Simulation summary

Ga<sub>8</sub>Al<sub>8</sub>GeSi<sub>3</sub>Sb<sub>8</sub>Te<sub>4</sub>(011) (#16); r²SCAN+rVV10; E<sub>surf</sub>: 0.77 J m⁻²
Cs2Cd3Te4 (Ibam), (001) surface; r2SCAN (remark: may be polar); E<sub>surf</sub>: 0.60 J m⁻²